DFT results

Compound & Space group & System & Functional & Remark & Result \\
\hline
wolfram & Pm3̄n, No. 223 & A15 structure, (001)[110] shear, all other stress components relaxed & RPBE & past the first instability in r2SCAN & τ_true(γ = 45.5%) 20.2 GPa \\
SiC & P63mc & wurtzite structure, in shear on (10-10) along [-12-10], other stresses relaxed & PBEsol & - & τ_true(γ = 1.4%) 2.75 GPa; τ_true(γ = 3.5%) 6.83 GPa; τ_true(γ = 7%) 13.4 GPa; τ_true(γ = 10.5%) 19.5 GPa; τ_true(γ = 14%) 24.9 GPa; τ_true(γ = 17.5%) 29.3 GPa \\